Within WC, LaLuO3 (lanthanum lutetium oxide) (P-6m2) is found to have a calculated bandgap energy of 1.82 eV. In experiments on LaLuO3 (perovskite, Pnma), the optical gap is 5.6 eV.
Within hybrid DFT (HSE06), Sr2CdSi (Amm2) is found to have a calculated bandgap energy of 0.00 eV.
Within M06-SX, InNbO4 (indium orthoniobate) (I-4m2) is found to have a calculated bandgap energy of 3.93 eV.
C49 zirconium disilicide (-3% isotropic strain within the (001) plane) was studied in DFT (LDA), where its calculated bandgap energy equals 0.00 eV. In experiments on unstrained ZrSi2 (Cmcm), the band gap is 0 eV (metallic, no gap).
Within HSE12s, Ir4CuAl3 intermetallic (P4/mmm) is found to have a calculated bandgap energy of 0.00 eV.
Within DD-RSH-CAM, LaAgCdSb2 (P3m1) (at 4 GPa) is found to have a calculated bandgap energy of 0.26 eV.
Hf2ZrNbN4 (hafnium zirconium niobium nitride) (Pmmm) was studied in DFT (LDA), where its calculated bandgap energy equals 0.00 eV.
Within DFT-PBEsol, ordered CaZn0.5Cd1.5GaAl (C2) (+1.5% shear deformation between [001] and [010]) is found to have a calculated bandgap energy of 0.00 eV.
Within HSE06+D3(BJ), HfSnSe4 (hafnium tin selenide) (P-1) is found to have a calculated bandgap energy of 0.00 eV.
In4P3As (Amm2) was studied in hybrid DFT (HSE06), where its calculated bandgap energy equals 1.09 eV.
BeCd3Se4 (beryllium cadmium selenide) (I-42m) was studied in AM05, where its calculated bandgap energy equals 1.07 eV.
3C-carborundum (+1.5% shear deformation between [110] and [001]) was studied in PBEsol+D3(BJ), where its calculated bandgap energy equals 1.33 eV. In the lab, unstrained SiC (3C, F-43m) shows a band gap of 2.39 eV (298 K).
MgAgF4 (magnesium silver fluoride) (I4/mcm) was studied in optB88-vdW, where its calculated bandgap energy equals 0.00 eV.
NbZn2Ga (P4/mmm) was studied in hybrid DFT (HSE06), where its calculated bandgap energy equals 0.00 eV.
AgCu2Ga intermetallic (P4/mmm) was studied in DFT-PBEsol, where its calculated bandgap energy equals 0.00 eV.
Within hybrid DFT (HSE06), ordered GaP0.4As0.4Sb0.2 (R3m) (-0.5% isotropic strain within the (10-10) plane) is found to have a calculated bandgap energy of 0.50 eV.
Within r²SCANh, ordered Sn0.125Ge0.125Si0.75 (P-42m) (+2.4% isotropic strain within the (001) plane) is found to have a calculated bandgap energy of 0.77 eV.
Within PBEsol+DMFT, MgFe2O3 (C2/m) (at 1.5 GPa) (remark: not the ground state) is found to have a calculated bandgap energy of 3.27 eV.
AsNO (Cc) was studied in hybrid DFT (HSE06), where its calculated bandgap energy equals 4.22 eV.
Within hybrid DFT (HSE06), B2 VRu (Pm-3m) (+3% isotropic strain within the (110) plane) is found to have a calculated bandgap energy of 0.00 eV. Measurements on unstrained VRu (CsCl type, Pm-3m) find a band gap of 0 eV (a metal, no gap).
Within PBE0@PBE, caesium silver bismuth chloride double perovskite (Fm-3m) is found to have a calculated bandgap energy of 3.59 eV. Experimentally, Cs2AgBiCl6 (Fm-3m) has a band gap of 2.77 eV (elpasolite (double perovskite), powder, indirect).
Within rMS-RPBEl, Ga3PSb2 (I-4m2) is found to have a calculated bandgap energy of 0.18 eV.
Y3HfAl8 intermetallic (P3m1) was studied in BEEF-vdW, where its calculated bandgap energy equals 0.00 eV.
BaSnN2 (barium tin nitride) (P4/nmm) was studied in hybrid DFT (HSE06), where its calculated bandgap energy equals 1.02 eV.
LaCuAlSi2 (lanthanum copper aluminum silicide) (I-4m2) was studied in r²SCAN+SOC, where its calculated bandgap energy equals 0.00 eV.
Within GW (G0W0@r²SCAN), YHOSe (P2_1/m) is found to have a calculated bandgap energy of 3.69 eV.
RbLi2VO4 (rubidium lithium vanadium oxide) (I-42m) was studied in LMBJ, where its calculated bandgap energy equals 4.72 eV.
Ta8Al2SiGe (P422) was studied in hybrid DFT (HSE06), where its calculated bandgap energy equals 0.00 eV.
Mg3Zr2Ru intermetallic (P4/mmm) was studied in hybrid DFT (HSE06), where its calculated bandgap energy equals 0.00 eV.
Ba2MgAs2 (Cmc21) was studied in DD-r²SCANH, where its calculated bandgap energy equals 1.78 eV.
Within DD-RSH-CAM, cubic SrF2 (Fm-3m) is found to have a calculated bandgap energy of 12.91 eV.
V5Ni (Cmmm) (at 3 GPa) was studied in rev-vdW-DF2, where its calculated bandgap energy equals 0.00 eV.